Q: What does r2SCAN give for vanadium replacing titanium (site 1 of 2) in intermetallic Ti3Sn (I4/mmm) (1 in 27) (remark: doubtful: the cells may be in different spin or electronic states, so their differences needn't come from the stated change)?
A: The lattice constant a is 4.060 Å, the lattice constant c is 8.751 Å, the mean distance from the doped site to its 12 nearest neighbours is 2.928 Å and the change in volume per atom is 0.490 %.

Task: estimate the r2SCAN result for Sc substituting for Nb (site 4 of 5) in TaNbC (P3m1) (20% Sc).
Answer: lattice constant a 3.128 Å, lattice constant c 25.09 Å, mean distance from the doped site to its 3 nearest neighbours 2.283 Å and change in volume per atom 1.504 %